Computed values

compound, symmetry, theory, energy spacing of the two uppermost valence bands [eV]
BFSe, "C2/m, no. 12", r2SCAN+rVV10, 0.35
CsKMo3O10, P-1, DFT-r2SCAN, 0.00
C₃H₃IO₂, "Cmce, no. 64", r2SCAN+rVV10, 0.00
BaF₂INa, "P4mm, no. 99", r2SCAN+rVV10, 0.00
Ho2Si4CN6, P21/c, DFT-r2SCAN, 0.00
AsCsH₂Zn₂, "Cmcm, no. 63", DFT-r2SCAN, 0.23
C₁₈H₁₄BrN₃O₂S, "P1̄, no. 2", r2SCAN+rVV10, 0.00
Y2MoSiO8, I-4, DFT-r2SCAN, 0.00
Ca₂CdO₆Te, "P2₁/c, no. 14", DFT-r2SCAN, 0.00
BrCl₄LiSn₂, "C2/m, no. 12", r2SCAN+rVV10, 0.66
Cu₂O₂Se₂Sr₂Zn, "I4/mmm, no. 139", DFT-r2SCAN, 0.00
francium sodium scandium iodide (Fr₂NaScI₆), "Fm3̄m, no. 225", r2SCAN+rVV10, 0.00
Tl2Bi2SnO6, P-3, r2SCAN+rVV10, 0.55
LaTmS3, Pnma, DFT-r2SCAN, 0.00
C₈H₇NO₂, "P2₁, no. 4", r2SCAN+rVV10, 0.00
C₁₈H₁₂Cl₃OP, "P1̄, no. 2", r2SCAN+rVV10, 0.18